## AgCu3Ni2Sn2 (space group Pm), neutral Sn vacancy (site 2 of 2), 32-atom cell
PBEsol results
mean outward shift of the defect site's first shell of neighbours: -0.277 Å
largest shift of a host atom: 2.466 Å

## ScGe$_{2}$SbTe$_{5}$ (space group P3m1)
HSE06 results
calculated widest gap near the Fermi level: 0.687 eV
calculated gap between filled and empty levels: 0.687 eV

## WTa$_{3}$C$_{2}$ (space group P3m1)
PBEsol results
density of states within about 0.4 eV of the Fermi level: 0.316 states/eV per atom

## Ga$_{3}$P$_{2}$As(010) surface (space group Imm2), 17.8-Å-thick slab
RPBE results
ionization potential: 5.10 eV

## Si$_{2}$N$_{2}$O(010) surface (space group Cmc2$_{1}$), 8.3-Å-thick slab
PBEsol results
remark: doubtful: it includes the strain energy of another functional's geometry
surface energy: 2.29 J/m²

## Si$_{4}$C(100) surface (space group I-4m2), 5.3-Å-thick slab
PBEsol results
mean distance to the nearest neighbour: 2.069 Å
distance between the film's outermost nuclei: 4.569 Å
shortest distance between two atoms: 1.862 Å

## AlB$_{3}$N$_{4}$, free-standing 2D crystal
r2SCAN+D4 results
ionization potential: 5.81 eV

## HfCaO$_{2}$F$_{2}$(11-20) surface (space group R3m), 3.7-Å-thick slab
HSE06@PBE results
ionization potential: 7.09 eV

## Na$_{3}$Cl$_{2}$Br(11-20) surface (space group P-6m2), 4.0-Å-thick slab
PBEsol+D3 results
surface energy: 0.40 J/m²

## C54 TiSi2 (space group Fddd), Ga substituting for Si, 6.25% Ga
PBE results
density of states within about 0.4 eV of the Fermi level: 0.404 states/eV per atom

## VMoSTe$_{3}$ (space group P3m1)
LDA results
density of states within about 0.4 eV of the Fermi level: 0.485 states/eV per atom
spin polarisation near the Fermi level: -21.29 %
largest spin moment on one atom: 0.754 μB

## Fe2PtNi9 (space group P-3m1), (0001) surface, 12.4 Å film
PBE results
work function: 5.06 eV

## SrBa$_{3}$F$_{4}$I$_{4}$, free-standing 2D crystal
PBEsol results
remark: doubtful
ionization potential: 6.83 eV

## Pd2AgSn2 (space group P3m1)
PBEsol results
lattice constant a: 4.434 Å
lattice constant c: 5.602 Å

## ZnYPO(11-20) surface (space group R-3m), 7.7-Å-thick slab
PBEsol results
surface energy: 1.06 J/m²

## NaCl-type TlBr(001) surface, 6.8-Å-thick slab
r2SCAN+SOC results
ionization potential: 5.78 eV